Computed values

formula; case; method; remark; lowest principal value of the elastic dipole difference, saddle point minus orientation-averaged ground state (positive = expansive) [eV]; middle principal value of the elastic dipole difference between the transition state and the orientational average of the ground state, positive for expansion [eV]; largest principal value of the saddle-point elastic dipole tensor relative to the orientationally averaged ground-state dipole tensor (positive for lattice expansion) [eV]
θ-Al2O3; As_i migration, path: the lowest for long-range travel along one line, charge -1; HSE06; "a rival form or path lies close; not checked against measurements"; -16.2; -7.7; 8.9